With r²SCAN, we obtain for cubic MnRuRhGa (F4̄3m) a Re εr at 633 nm wavelength of 3.0 and an ε2 at 633 nm of 24.
Calculations on trigonal SrMg₅Sb₄ (P3̄m1) with r²SCAN+rVV10 yield a linear pressure coefficient of Eg of -7.1 meV/GPa, a computed bandgap volume deformation potential αV of 0.32 eV, a computed direct-gap volume deformation potential aV of -1.28 eV and a B of 44.9 GPa.
With r²SCAN+rVV10, we obtain for C21H23NO5S (P1) a Vzz at the N nucleus of -12.6 ×10²¹ V/m², a N quadrupolar asymmetry parameter ηQ of 0.90, a N NQCC (absolute value) of 6.25 MHz, a max. NQR freq. (N) of 6.10 MHz, a Vzz at the S nucleus of 18.3 ×10²¹ V/m² and a S quadrupolar asymmetry parameter ηQ of 0.98.
With r²SCAN, we obtain for Ta₄AlC₃ MAX phase a 5d orbital population per Ta atom (occupied states) of 3.8, a centroid of the occupied Ta 5d PDOS (EF = 0) of -4.17 eV, a 3p orbital population per Al atom (occupied states) of 2.2, a centroid of the occupied Al 3p PDOS (EF = 0) of -3.57 eV, a 2p orbital population per C atom (occupied states) of 3.3 and a centroid of the occupied C 2p PDOS (EF = 0) of -4.94 eV.
With r²SCAN, we obtain for rhombohedral Y₂Pd₆B (R3̄m) a 4d orbital population per Y atom (occupied states) of 1.9, a centroid of the occupied Y 4d PDOS (EF = 0) of -3.61 eV, a 4d orbital population per Pd atom (occupied states) of 9.3, a centroid of the occupied Pd 4d PDOS (EF = 0) of -3.78 eV, a 2p orbital population per B atom (occupied states) of 2.5 and a centroid of the occupied B 2p PDOS (EF = 0) of -4.74 eV.
With HSE06, we obtain for monoclinic La₄GeAs₂Se (P2/m) a computed bandgap of 0.0 eV.
Calculations on rhombohedral Ag₆Ga₈Sn (R3̄) with r²SCAN yield an intraband plasma frequency of 5.52 eV, an RMS Fermi velocity of 7.77 ×10⁵ m/s, a figure of merit ρ0λ of 13.7 ×10⁻¹⁶ Ω m², a ħω_p,min of 4.02 eV, a largest intraband plasma frequency of 6.13 eV and a ρ0λ along the best axis of 11.7 ×10⁻¹⁶ Ω m².
Calculations on monoclinic Hf₂ZrNiPd₃As₄ (Pm) with r²SCAN yield a 5d orbital population per Hf atom (occupied states) of 3.0, a centroid of the occupied Hf 5d PDOS (EF = 0) of -3.19 eV, a 4d orbital population per Zr atom (occupied states) of 3.1, a centroid of the occupied Zr 4d PDOS (EF = 0) of -3.01 eV, a 3d orbital population per Ni atom (occupied states) of 8.9 and a centroid of the occupied Ni 3d PDOS (EF = 0) of -2.02 eV.
With r²SCAN, we obtain for tetragonal TiVC (I4̄2d) a resistivity–mean free path product along the worst axis of 23.3 ×10⁻¹⁶ Ω m².
Calculations on orthorhombic YAgAu (Cmcm) with r²SCAN yield a 4d orbital population per Y atom (occupied states) of 2.3, a centroid of the occupied Y 4d PDOS (EF = 0) of -2.64 eV, a 4d orbital population per Ag atom (occupied states) of 9.8, a centroid of the occupied Ag 4d PDOS (EF = 0) of -5.16 eV, a 5d orbital population per Au atom (occupied states) of 9.6 and a centroid of the occupied Au 5d PDOS (EF = 0) of -4.95 eV.
Calculations on monoclinic C₉H₆BrClO (P2₁/c) with r²SCAN+rVV10 shifted to the HSE06 gap yield a threshold energy for direct absorption of 1 per micrometer of 3.92 eV, a computed absorption onset energy minus bandgap of 0.21 eV, a threshold energy for direct absorption of 10 per micrometer of 4.16 eV, a direct-transition absorption coefficient α(589 nm) of 0.00 per μm and a maximum theoretical PV efficiency for a 0.5-micrometer-thick absorber (direct absorption only) of 0.1 %.
With r²SCAN+U+rVV10 shifted to the HSE06 gap, we obtain for tetragonal Rb₂WI₆ (I4/m) a RI (long-wavelength limit) of 2.40, an optical dielectric constant of 5.76, a RI at 589 nm of 2.14, a static electronic birefringence of 0.406, a birefringence (λ = 589 nm) of 0.175 and a threshold energy for direct absorption of 1 per micrometer of 1.05 eV.